First-principles data

We ran r2SCAN+rVV10 on the reaction Ru(tmm)(CO)3 → Ru(tmm)(CO)2* + CO (Ru(tmm)(CO)3 = tricarbonyl(trimethylenemethane)ruthenium) at a full inhibitor layer of tris(dimethylamino)(methyl)silane (bound by SiMe(NMe2)3 + H* → SiC5H15N2* + C2H7N; 0.7 per nm²) on amorphous SiO2 with a methylated surface, used as a model of SiOCH, having 2.8 Si-CH3 and 1.4 OH per square nanometer (slab cell with a surface area of 1.45 nm²) (remark: not checked against measurements; one patch of a glass that a learned potential made; the slab may have a lower form) and found that its TS energy relative to separated reactants is 1.42 eV, its surface reaction barrier starting from the adsorbed state is 1.97 eV, its shift of the transition-state energy by the inhibitor, inhibited less uninhibited surface, each at its best site is 0.22 eV, its reaction energy to the adsorbed products, relative to the separated reactants is 1.21 eV and its reaction energy including product desorption, relative to the separated reactants is 1.43 eV.